[r²SCAN] CsK2Au3 (P4/mmm): hole mass (in the ab plane) = 0.18 m_e, hole mass (along c) = 0.15 m_e
[r²SCAN] Sr₂Ir₂GaSi (P4mm): mean Bader charge (Sr) = 1.27 e, mean Bader charge (Ir) = -1.32 e, mean Bader charge (Ga) = -0.31 e, mean Bader charge (Si) = 0.42 e
[r²SCAN] Y₃IrPt₂In₂Sn (Amm2): nearest neighbours (Ir–Sn) = 2.71 Å, nearest neighbours (Ir–In) = 2.78 Å, nearest neighbours (Pt–Sn) = 2.86 Å, nearest neighbours (Y–Pt) = 3.00 Å
[r²SCAN+rVV10] HgS (Fddd): electron effective mass = 0.18 m_e [expt.: HgS (β, F-43m): electron mass = 0.028 m_e]